Calculated properties

According to MACE-MPA-0 (machine-learned potential), MnVNbZr in Pmma (2 + 2 superlattice) has a bulk elastic modulus of 164 GPa.

At the SevenNet-l3i5 (machine-learned potential) level, BiYO4 in C2/c shows a bulk elastic modulus of 116 GPa.

According to PET-OMAD-S (machine-learned potential), Ir4CaSr2Ba in Pm (1 + 1 superlattice) has a bulk elastic modulus of 65 GPa.

At the PET-MAD-S 1.6 (machine-learned potential) level, Sn2AuAgPd4 in P4/mmm (1 + 1 superlattice) shows a bulk elastic modulus of 123 GPa.

According to MACE-MPA-0 (machine-learned potential), Sr2FeCuO4 in Amm2 (1 + 1 superlattice) has a bulk elastic modulus of 82 GPa.

According to PET-MAD-S 1.6 (machine-learned potential), GaCuSrN in P4/nmm has a bulk elastic modulus of 82 GPa.

At the PET-MAD-S 1.6 (machine-learned potential) level, V4Hf2AsP in Amm2 (1 + 1 superlattice) shows a bulk elastic modulus of 156 GPa.

According to MACE-MPA-0 (machine-learned potential), Ag2AlGaO4 in P-3m1 (3 + 3 superlattice) has a bulk elastic modulus of 147 GPa.

According to DFT (PBEsol), HfRuSi in P-6m2 has a bulk elastic modulus of 200 GPa.

According to MACE-MPA-0 (machine-learned potential), Ir2CoMo in P4/mmm has a bulk elastic modulus of 319 GPa.

At the r2SCAN meta-GGA level, CdZnFr2As2 in P-6m2 (2 + 2 superlattice) shows a bulk elastic modulus of 29 GPa.

According to PET-OMat-S (machine-learned potential), PbAlAg2La in P4/mmm (2 + 2 superlattice) has a bulk elastic modulus of 62 GPa.

At the r2SCAN meta-GGA level, SrMgCoGa2 in P4/mmm (remark: doubtful) shows a bulk elastic modulus of 63 GPa.

According to MACE-MPA-0 (machine-learned potential), MoReB2 in P2/c (2 + 2 superlattice) has a bulk elastic modulus of 404 GPa.

According to PET-OMAD-S (machine-learned potential), ZrPdPtSi2 in I-4m2 has a bulk elastic modulus of 177 GPa.

At the MACE-MPA-0 (machine-learned potential) level, CuPtCo in C2/m shows a bulk elastic modulus of 185 GPa.